DFT-PBEsol gives Pt2Ni2CoRh (P1) (same cell size and shape as RhCoNi2Ag2) a mean NN distance of 2.546 Å and an average Pt-site bond length (12 nearest neighbors) of 2.686 Å.
DFT-PBEsol gives RhAl2Cu2 (P4/m) (-1.5% biaxial strain in the (001) plane, other dimensions held) a mean NN distance of 2.523 Å, a smallest first-neighbour distance of copper of 2.505 Å and a largest Cu–ligand distance in the first coordination shell of 2.811 Å.
DFT-r2SCAN gives Cd4ZnS5 (R3m) (+2.4% biaxial strain in the (0001) plane, other dimensions held) a mean NN distance of 2.517 Å, a smallest first-neighbour distance of cadmium of 2.565 Å and a largest Cd–ligand distance in the first coordination shell of 2.577 Å.
DFT-r2SCAN gives NbPdNO (P4/nmm) (on the lattice of NbNiNO) a mean NN distance of 2.203 Å and an average Pd-site bond length (8 nearest neighbors) of 2.331 Å.
DFT-PBEsol gives MgSc2S4 (Fd-3m) (+3% uniaxial strain along [001], other dimensions held) a mean NN distance of 2.502 Å, a smallest first-neighbour distance of scandium of 2.579 Å and a largest Sc–ligand distance in the first coordination shell of 2.599 Å.
DFT-r2SCAN predicts that SnV (P2_13) (same cell size and shape as VGe) has a mean NN distance of 2.487 Å and an average Sn-site bond length (13 nearest neighbors) of 2.779 Å.
DFT-PBEsol gives AuRbTeSe2 (C2/c) (same cell size and shape as CsAuTeSe2) a mean NN distance of 2.685 Å and an average Rb-site bond length (9 nearest neighbors) of 3.715 Å.
DFT-r2SCAN gives Cu2MgBaP2 (P-3m1) (+3% equibiaxial strain in (10-10), other strain components zero) a mean NN distance of 2.591 Å, a smallest first-neighbour distance of copper of 2.370 Å and a largest Cu–ligand distance in the first coordination shell of 2.409 Å.